Simulation summary

compound  system  theory  remark  proportion of the band due to the named motion [%]
amorphous SiO2 with 4.1 OH per nm²  band of the bend of OH bonded to Si (the lower in wavenumber of 2 such; 2 modes per cell) at the reacting site after the step O-H* + SiMe3(OEt) → O-SiMe2(OEt)* + CH4, 1.5 nm² cell  r2SCAN+rVV10  one small patch, and a learned potential made the glass; the product may have lower forms  50
β-Si3N4(0001) with 6.0 NH2/nm² and 6.0 NH/nm²  band of the bend of NH bonded to two Si (the lower in wavenumber of 2 such; one mode per cell) at the reacting site before the step N-H* + Ru(EtCp)(dmpd) → N-Ru(EtCp)* + Hdmpd (dmpd = 2,4-dimethylpentadienyl), simulation cell of 1.5 nm²  r2SCAN+rVV10  less sure, as it couples to atoms that were held  78